Q: What does r2SCAN give for Os2ReO6 (#14)?
A: The site magnetic moment (max.) is 1.01 μ_B, the saturation magnetization is 0.00 T, the absolute DOS spin polarization at EF is 0.0 % and the energy by which FM order is favored over the best competing order is -23 meV per magnetic atom.